Calculated properties

compound  system  method  remark  segregation energy from a substitutional site in bulk Cu (negative if bound) [eV]
beryllium impurity at the CSL Σ5 (310)[001] symmetric tilt boundary in fcc copper  solute on the Cu site 1.1 Å away from the interface plane, boundary area of 0.81 nm² per solute atom  r²SCAN  this method missed its lab check  -0.18